Co3Si [P63/mmc], +1% uniaxial strain along [0001] by r2SCAN meta-GGA → average DOS within approximately ±0.2 eV of the Fermi level 0.910 states/eV per atom, E_strain 1.477 meV per atom, tension-positive uniaxial stress 4.521 GPa